Simulation summary

formula	space group	system	method	work function φ [eV]
Zr₅C₄O	No. 166	(10-11) facet, Zr-terminated, with C beneath	DFT-r2SCAN	3.91
NiRh₄Al₃	No. 123	(101) facet, terminated by 2 Rh, with 2 Al beneath	DFT-r2SCAN	4.55